Simulation summary

Q: What does the relaxation of a second structure type (r²SCAN) give for half-Heusler NbRuSb?
A: The DFT band gap in the ZrBeSi-type structure is 0.00 eV.